1. amorphous InGaZnO₄ (a-InGaZnO₄), Ga atom (bonded to 4 O; 3.60 Å from the defect) at interstitial H (charge +1; as a hydroxyl; nearest metals Zn at 2.4 Å, Ga at 2.5 Å, In at 2.8 Å, In at 2.9 Å and Zn at 2.9 Å): HSE06 on r2SCAN geometries (remark: such values missed their lab check; a learned potential made the glass; includes a lasting rearrangement of the glass) ⁷¹Ga QCC (C_Q) 27.9 MHz